{"compound": "monoclinic HfO2", "space_group": "P21/c", "system": "N on O's site next to interstitial F", "method": "hybrid DFT (HSE06)", "remark": "N_O–F_i(+2) can rearrange into a lower defect; the host may rearrange around N_O–F_i(+2); N_O–F_i can rearrange into a lower defect", "total magnetic moment in charge state +2 [Bohr magnetons]": 0}